According to HSE06, the (11-20) surface of TaFeGe [P63mc] (6.1 Å film) (remark: doubtful: it includes the strain energy of another functional's geometry) has a γ<sub>surf</sub> of 1.73 J/m².
According to HSE06, Al substituting for Sn (4-fold site) in Sn<sub>2</sub>Ir<sub>2</sub>Ba [Cmme, no. 67] (1/12 substitution) has an electronic DOS in a window of about ±0.4 eV centered on the Fermi energy of 0.418 states/eV per atom.
At the HSE06 level, the (110) surface of Ti5Zn4Al [P4/mmm] (4.0 Å film) shows a computed E<sub>gap</sub> of 0.00 eV.
According to PET-OMat-S (machine-learned potential), the (110) surface plane of AlAgYCa [F-43m, no. 216] (7.7 Å slab) has a γ<sub>surf</sub> of 0.79 J/m².
According to HSEsol, the (001) surface plane of Zn<sub>2</sub>AuPd<sub>6</sub> [Fmmm, no. 69] (12.0 Å slab) has an electron work function of 5.01 eV.
According to PBEsol, the (110) surface of TiRu2Ni3Al4 [P4mm] (6.3 Å film) has an electronic DOS in a window of about ±0.2 eV centered on the Fermi energy of 0.553 states/eV per atom.
At the r2SCAN+D3(BJ)-ATM level, Au substituting for Pd (next to 4 Pd and 8 Pt) in Pd<sub>3</sub>Pt<sub>4</sub>Ir [C2/m, no. 12] (1/12 substitution) (remark: doubtful: it includes the strain energy of another functional's geometry) shows a substitution energy of 0.21 eV.
At the PET-MAD-S 1.6 (machine-learned potential) level, InPt<sub>5</sub> [C2/m, no. 12] shows a cell volume per atom of 16.0 Å3/atom.